We ran r2SCAN+rVV10 on C₁₀H₁₂O₈ [P1̄, no. 2] and found that its energy separation ΔE to the next valence band is 0.02 eV.
When Ag₃In₂(AsO₄)₃ [C2/c, no. 15] is calculated with r2SCAN, the energy separation ΔE to the next valence band is 0.00 eV.
We ran r2SCAN on NdP₃O₉·3H₂O [P6̄, no. 174] and found that its energy separation ΔE to the next valence band is 0.09 eV.
When AlH3 [Cmcm] is calculated with r2SCAN, the energy separation ΔE to the next valence band is 0.18 eV.
We ran r2SCAN on Tm₂Te₄O₁₁ [C2/c, no. 15] and found that its energy separation ΔE to the next valence band is 0.11 eV.
We ran r2SCAN on Sr2BN2H [Pnma] and found that its energy separation ΔE to the next valence band is 0.06 eV.
We ran r2SCAN on ullmannite-type BiIrS and found that its energy separation ΔE to the next valence band is 0.23 eV.
We ran r2SCAN+rVV10 on MoSe₂ [P6̄m2, no. 187] and found that its energy separation ΔE to the next valence band is 0.11 eV.
When Li4YSbO6 [C2] is calculated with r2SCAN, the energy separation ΔE to the next valence band is 0.12 eV.
We ran r2SCAN+rVV10 on C16H15NO5S [P-1] and found that its energy separation ΔE to the next valence band is 0.17 eV.
When RbNaSeO₃ [P3̄m1, no. 164] is calculated with r2SCAN, the energy separation ΔE to the next valence band is 0.00 eV.
When BSe [R3m, no. 160] is calculated with r2SCAN+rVV10, the energy separation ΔE to the next valence band is 0.58 eV.
When C₁₀H₈O₄ [C2/c, no. 15] is calculated with r2SCAN+rVV10, the energy separation ΔE to the next valence band is 0.00 eV.
When MgCN₂ [R3̄m, no. 166] is calculated with r2SCAN, the energy separation ΔE to the next valence band is 0.00 eV.
When Rb₂AgInCl₆ double perovskite is calculated with r2SCAN+rVV10, the energy separation ΔE to the next valence band is 0.00 eV.
When C₆H₄Cu₂N₄S₂ [P2₁/c, no. 14] is calculated with r2SCAN+rVV10, the energy separation ΔE to the next valence band is 0.00 eV.
When Rb₃Sr₂PaSe₆ [C2/m, no. 12] is calculated with r2SCAN+rVV10, the energy separation ΔE to the next valence band is 0.08 eV.
When BaAc2H8 [Immm] is calculated with r2SCAN, the energy separation ΔE to the next valence band is 0.81 eV.
We ran r2SCAN+rVV10 on CsPbVS₄ [P2₁/m, no. 11] and found that its energy separation ΔE to the next valence band is 0.00 eV.
We ran r2SCAN on K₃La₂PrO₆ [C2/m, no. 12] and found that its energy separation ΔE to the next valence band is 0.00 eV.
We ran r2SCAN+rVV10 on KTlCl4 [I41/a] and found that its energy separation ΔE to the next valence band is 0.00 eV.
We ran r2SCAN+rVV10 on Rb2NiWS4 [Fddd] and found that its energy separation ΔE to the next valence band is 0.15 eV.
When CsHgBr2F [P21/m] is calculated with r2SCAN+rVV10, the energy separation ΔE to the next valence band is 0.14 eV.
When CsGaH3 [P-1] is calculated with r2SCAN, the energy separation ΔE to the next valence band is 1.30 eV.